Calculated properties

When the reaction O-H* + O-In(OH)2* → (O)2In(OH)* + H2O (condensation; following O-H* + InMe3 → O-InMe2* + CH4 and then O-InMe2* + H2O → O-InMe(OH)* + CH4 and then O-InMe(OH)* + H2O → O-In(OH)2* + CH4; the grafted In is bonded to one O and one OH of the surface) on amorphous SiO2 with 4.1 OH per nm² (1.45 nm² cell) is calculated with transition-state theory on HSE06-D3(BJ)//r²SCAN+rVV10 with a ωB97M-V cluster correction (remark: not checked against measurements; one patch of a glass that a learned potential made; the products lie above the transition state), the log10 of the first-order rate constant for barrier crossing in 1/s at 100 °C is 10.3, the log10 of the first-order rate constant for barrier crossing in 1/s at 200 °C is 10.8, the log10 of the first-order rate constant for barrier crossing in 1/s at 300 °C is 11.2 and the log10 of the first-order rate constant for barrier crossing in 1/s at 400 °C is 11.4.
When the cleavage of the Si–O bond by H3PO4 in water for the Si(OH)F2-OSiH3 cluster model of SiO2 (no further explicit waters, etchant at 1 mol/L, associative path) is calculated with ωB97M-V/C-PCM//B3LYP-D4 (remark: this method missed its lab check), the Gibbs energy ΔG of the post-reactive complex relative to the reactants at infinite separation (25 °C) is 43.4 kJ mol⁻¹.
When Al_Co at the coincidence interface of B20 CoSi(001) with O-terminated α-quartz SiO2(0001) (substituting for Co 1.8 Å from the interface plane, one solute atom per 1.54 nm², matched at 8:7 surface cells, rotated by 0°, SiO2 strained by 2.9% and 1.8%) is calculated with r2SCAN (remark: not checked against measurements; an idealized interface, with no sites tried inside the SiO2; the partner has distorted; r2SCAN probably overstates its magnetism; the host has moments that may be an artifact; the interface was relaxed in a higher electronic state), the solute segregation energy, referenced to a substitutional site in bulk CoSi (negative values favour segregation) is -1.74 eV.
When the reaction Ni* + 2 HCl(g) + TMEDA(g) → Ni vacancy holding 2 H + NiCl2(TMEDA)(g) (TMEDA = tetramethylethylenediamine) at a top Ni atom (originally bonded to 5 O) on bare NiO(100) (1.38 nm² cell) is calculated with RPBE//r²SCAN+rVV10 (remark: not checked against measurements), the ΔE_rxn per atom removed (overall reaction) is -1.35 eV.
We ran LAK on r²SCAN geometries on an O atom (bonded to 3 Ga; 3.08 Å from the defect) at interstitial H (charge -1; as H on metal; nearest metals Ga at 1.6 Å, Zn at 1.9 Å, Ga at 3.0 Å, Ga at 3.3 Å and Ga at 3.6 Å) in amorphous gallium zinc oxide with an atomic Ga:Zn ratio of 2:1 (remark: such values missed their lab check; a learned potential made the glass; usually not the lowest form at this charge; includes a lasting rearrangement of the glass) and found that its ¹⁷O NMR quadrupolar coupling parameter C_Q is 6.45 MHz.
When the transition state of the gas-phase ligand exchange NiCp(NO) + Al(CH3)3 → Ni(CH3)(NO) + Al(CH3)2Cp (singlet path, step 1 of 2) is calculated with ωB97X-D3(BJ) (remark: spin-contaminated), the imaginary frequency magnitude is 103 cm-1, the r_Ni–Al (extra reactant–reactant bond) is 2.75 Å, the Mayer bond order of the extra nickel–aluminum bond connecting the two reactant fragments is 0.14, the overall charge on the first reactant's atoms by Hirshfeld (stockholder) partitioning is 0.14 e and the absolute net spin density on the first-reactant fragment is 0.00.
We ran r²SCAN on HSE06 geometries on a complex of a F-on-C substitution and a Ge-on-Si substitution (FC–GeSi) in 4H-silicon carbide (4H polytype, charge 0, spin 1/2, on the hexagonal site of Si and the quasi-cubic site of C, about C1 symmetry, nucleus: C with 4 Si at 1.83 to 1.89 Å, 1.83 Å from the atom with the most spin) (remark: in a test radical the isotropic part was over 25% off the all-electron value) and found that its ¹³C Fermi contact term a is 29.4 MHz and its axial component b of the carbon-13 hyperfine tensor (A∥ = a + 2b) is 2.30 MHz.
We ran PBEsol on HSE06 geometries on an O vacancy with added Cl (charge +1; 1.5 Å into the amorphous InGaZnO4 from the interface; nearest its centre are Cl at 0.0 Å, In at 2.6 Å and In at 2.6 Å) in a stack of amorphous SiO2 on amorphous InGaZnO4 (remark: atoms' shifts narrowly missed their lab check; one small model of the interface) and found that its initial-state In 3d core-electron binding energy shift (ΔCEBE) induced by the defect on one atom lying 2.6 Å from its centre, the lower in value of 2 classes at that radius is 0.77 eV, its defect-induced chemical shift of the indium 3d binding energy (initial state, one atom, higher-valued of 2 environments at 2.6 Å from the defect centre) is 0.84 eV, its initial-state In 3d binding energy shift due to the defect, for a single atom 2.7 Å from the defect centre is 0.44 eV, its initial-state O 1s binding energy shift due to the defect, for a single atom 2.8 Å from the defect centre is 0.80 eV, its initial-state Zn 2p binding energy shift due to the defect, for a single atom 2.9 Å from the defect centre is 0.23 eV and its initial-state O 1s core-electron binding energy shift (ΔCEBE) induced by the defect on one atom lying 3.0 Å from its centre, the lower in value of 2 classes at that radius is 0.26 eV.
When the 2H polytype of WS2 (P63/mmc) with fluorine replacing 6.25% of the sulfur (2.3×10²¹ dopant atoms per cm³) (bulk layered crystal, periodic array of neutral dopants, at the undoped r2SCAN+rVV10 lattice, site symmetry m, no spin-orbit coupling) is calculated with r²SCAN on r²SCAN+rVV10 geometries (remark: not checked against measurements; another form is close in energy, and other methods may prefer it), the F share of the CB edge is 2.3 % and the CBM exchange splitting ΔEex (minority − majority) is -0.043 eV.
When CH3(ads) on CO-precovered Ru(0001) with a CO areal density of 5.9 × 10^14 cm⁻² (1.02 nm² cell) is calculated with optB88-vdW//rev-vdW-DF2 (remark: the same calculation in rev-vdW-DF2 missed its lab check on clean surfaces), the chemisorption or physisorption energy (negative if bound) is -2.35 eV and the change in adsorption energy relative to the clean surface (positive = weaker binding) is -0.02 eV.
We ran rev-vdW-DF2 on the band of the antisymmetric N-H stretch of weakly hydrogen-bonded NH2 bonded to Si (one mode per cell) at the reacting site after the step N-H* + RuCp2 → N-Ru(C5H5)* + CpH on β-Si3N4(0001) with 6.0 NH2/nm² and 6.0 NH/nm² (1.5 nm² cell) (remark: the product may have lower forms) and found that its mean bond length ⟨r⟩ of the stretching bonds is 1.019 Å.
When an O atom (bonded to 1 Ga and 3 Zn at 1.86 to 2.11 Å) in In-Ga-Zn oxide (amorphous, 1:3:6 metal atomic ratio) (defect-free, quenched sample 8) is calculated with r²SCAN with semicore states (remark: such values missed their lab check; a learned potential made the glass), the ¹⁷O NMR quadrupolar coupling parameter C_Q is -2.25 MHz.
When As on O's site in ZnInGaO4 (R3m) (ordered model, (1 Ga + 3 Zn)-coordinated O site, charge -1) is calculated with HSE06 (partly with r²SCAN force constants) + T-matrix (remark: not checked against measurements; the defect's scattering is probably a little low; a charged defect's resonance can depend on the cell's size; the change in the bonds probably reaches beyond the atoms calculated; the real, disordered material conducts heat much less well), the frequency of the lowest phonon-scattering resonance, sharp or broad, determined from scattering phase shifts is 2.1 THz.
We ran PBEsol on hexagonal tantalum disilicide (TaSi2) (No. 180) (C40 structure, in tension along [10-10], other stresses relaxed) (remark: the same calculation in r2SCAN missed its lab check) and found that its tensile σ_ideal (first true-stress peak) is 26.0 GPa.
We ran r2SCAN on a Ga atom (neighbours O at 1.83, 1.87 and 1.96 Å; H at 1.53 Å; nearest metal In at 3.04 Å; 1.53 Å from the defect) at an O vacancy holding two H (charge 0; as two H on metals; the missing O was bonded to 2 In and 2 Ga; nearest metals Ga at 1.8 Å, In at 2.3 Å, Ga at 2.5 Å, In at 2.6 Å and Ga at 3.5 Å) in amorphous indium gallium oxide with an atomic In:Ga ratio of 3:1 (remark: such values missed their lab check; a learned potential made the glass; the sign means little, as η is near 1) and found that its ⁷¹Ga QCC (C_Q) is 25.2 MHz and its electric-field-gradient (EFG) asymmetry η is 0.97.
When adsorbed TaCl5 on the aluminum-terminated (110) surface of Al3Ta already bearing 7.2 CH3 per square nanometer (1.4 nm² cell) is calculated with rev-vdW-DF2 (remark: the layer has a lower arrangement that the search missed; a rough estimate, and no saddle; the path's top lies elsewhere), the energy required to push the molecule through the adsorbed layer, relative to the gas is 1.58 eV.
When the second transition state in the aqueous cleavage of the Si-O bond of Si(CH3)2F-OSiH3 (a cluster model of a low-k organosilicate) by water (helped by H3PO4) (3 further explicit waters, etchant at 1 mol/L, associative path; at this point: Si-O breaks and 2 H transfers) is calculated with B3LYP-D4/C-PCM, the distance between the central Si and the leaving O is 1.943 Å and the imaginary frequency magnitude is 687 cm-1.
We ran r²SCAN+rVV10 on a Pca2_1 Hf0.5Zr0.5O2(001) ferroelectric capacitor with Si-terminated CoSi2(001) electrodes under short-circuit boundary conditions (8 cation planes thick, ordered alloy, fluorite-type CoSi2 strained to fit the film, abrupt single-domain model, polarization counted from cubic fluorite, with 1/2 O added for each outermost cation at its top interface, polarized away from the top interface, planes counted from the interface that the polarization points away from) (remark: not checked against measurements; the electrode is strained by up to 5.1%) and found that its N(EF) in cation plane 7 is 0.0079 per eV per cation and its N(EF) in cation plane 8 is 0.22 per eV per cation.
When the reaction HfH2* + F* + SiH4(g) → HfH3* + SiH3F(g) at a top Hf atom (originally bonded to 6 F; already out on the surface, 6.3 Å from its lattice site) on m-HfO2(-111) fluorinated to 18.3 F per nm² (in a rebuilt form of the surface, 1.31 nm² cell) is calculated with HSE06-D3(BJ)//r²SCAN+rVV10 (remark: not checked against measurements; includes a rearrangement of the surface; the surface has many rebuilt forms, and lower ones may exist; the surface is metastable, as it has a lower form), the ligand-uptake reaction energy is 0.41 eV.
When the band of the antisymmetric C-H stretch of CH3 bonded to N (the lower in wavenumber of 2 such; 2 modes per cell) at the reacting site before the step O-H* + O-SiMe2(NMe2)* → (O)2SiMe2* + HNMe2 (earlier: SiMe2(NMe2)2 binds at O-H and loses NMe2 as HNMe2) on hydroxylated α-Al2O3(0001) surface with 15.3 bridging OH groups per nm² (1.4 nm² cell) is calculated with r²SCAN+rVV10, the mean bond length ⟨r⟩ of the stretching bonds is 1.100 Å and the Cartesian interatomic force constant along the bond is 27.8 eV/Å².
We ran PBEsol on HSE06 geometries on a complex of a substitutional Au atom and a substitutional S atom (AuSi–SSi) in silicon (Si) (charge +1, spin 1, about C3v symmetry, nucleus: S with 3 Si at 2.32 Å and 1 Au at 2.71 Å, part of the defect, 2.71 Å from the atom with the most spin) (remark: the ground state is unsure; the isotropic part lacks core polarization) and found that its A_iso(³³S) is -1.07 MHz and its ³³S axial hyperfine coupling constant b (where A∥ = a + 2b) is -0.45 MHz.
We ran r²SCAN+rVV10 on the reaction Hf-N + HCl → Hf-Cl + H-N of one molecule with one Hf-N bond in amorphous Hf2Si2O5N2 (at one 2.41 Å bond picked as typical, with the attacked Hf bonded to 5 O and 3 N, and the leaving N to 2 Si and 2 Hf at angles of 90°, 97° and 129° to the bond, before the molecule comes) (remark: a learned potential made the glass) and found that its Bader charge on the attacked Hf atom is 2.56 e and its net Bader charge on the departing N is -2.16 e.
We ran HSE06 on r²SCAN geometries on a Zn atom (bonded to 3 O; to 4 O without the defect; 2.25 Å from the defect) at an O vacancy holding two H (charge +2; as one H on metal and a hydroxyl; the missing O was bonded to 4 Zn; nearest metals Zn at 1.9 Å, Zn at 1.9 Å, Zn at 2.3 Å, Zn at 2.9 Å and Zn at 3.1 Å) in amorphous Ga-Zn oxide (Ga:Zn = 1:5) (remark: such values missed their lab check; a learned potential made the glass) and found that its ⁶⁷Zn quadrupolar coupling constant C_Q is 52.3 MHz.
When the reaction CHC(O)CHC(O)O* + O* → CC(O)CHC(O)O* + OH* on Rh(100) is calculated with harmonic transition-state theory on optB88-vdW//rev-vdW-DF2 (remark: the same calculation in rev-vdW-DF2 missed its lab check on barriers), the log10(kf/s⁻¹) at 200 °C, per site at unit coverages is 2.0, the log10(kf/s⁻¹) at 300 °C, per site at unit coverages is 3.8, the log10(kf/s⁻¹) at 400 °C, per site at unit coverages is 5.1 and the 300 °C reverse rate constant per site at unit coverages, log10(k/s⁻¹) is 3.0.